## AlCu2InO4 [P2/m, monoclinic]
GGA-PBEsol results
calculated E_g^dir: 1.160 eV

## HfO6SnSr2 [I4/m, tetragonal], -3% (001) biaxial strain
RPBE results
calculated E_g^dir: 4.798 eV

## ScPb2SbO6 [Fm-3m], +4.5% biaxial strain in the (001) plane, other dimensions held
GGA-PBE results
calculated E_g^dir: 2.251 eV

## wurtzite ZnSe [P63mc]
GGA-PBEsol results
calculated E_g^dir: 1.292 eV
measured: band gap 2.8 eV (wurtzite, 0 K, direct)